half-Heusler MgPtSb (F-43m), biaxially strained by +0.5% in the (110) plane / LAK / DOS near EF (about ±0.2 eV): 0.397 states/eV per atom / average band velocity magnitude at EF: 8.350 10⁵ m/s / E_strain: 0.488 meV atom⁻¹ / average in-plane stress (tensile positive): 0.734 GPa
TiMoTe4 (titanium molybdenum telluride) (P-6m2) / DFT (r2SCAN) / DOS near EF (about ±0.2 eV): 0.234 states/eV per atom